Computed values

monoclinic TlAg2AuS2 in C2/m by HSE06 → calculated smallest direct gap 1.58 eV